Calculated properties

| compound | space group | functional | formation energy per atom [eV/atom] |
|---|---|---|---|
| ZnHfO3 | Pc, monoclinic | r²SCAN | -2.91 |